Simulation summary

MoSTe in R3m, +3.6% biaxial strain in the (0001) plane, other dimensions held
functional: rev-vdW-DF2
strain energy: 33.93 meV/atom
direction-averaged in-plane stress σ_ip (positive for tension): 6.483 GPa

CoCu in P-6m2, +1.6% biaxial strain in the (10-10) plane, other dimensions held
functional: CHGNet 0.3.0 (machine-learned potential)
strain energy: 4.397 meV/atom
direction-averaged in-plane stress σ_ip (positive for tension): 4.178 GPa